First-principles data

Mg2AuGa (Fm-3m) by r2SCAN, for the best-conducting or the mean polarisation => energy of the lowest plasmon for the best-conducting or the mean polarisation 12.34 eV
BiSbS$_3$ (#11) by PBEsol => calculated band gap 0.8 eV